Calculated properties

Q: What does r2SCAN give for ScNaSe2 (Cmmm) (remark: the crystal is unstable)?
A: The energy to release solid Se is 3.33 eV per Se atom.

Q: What does r2SCAN+U+rVV10 fit to orders, Monte Carlo give for molybdenum(III) chloride (MoCl3) (Fddd) (transition: Néel)?
A: The T_N (fit to magnetic configurations) is 58 K.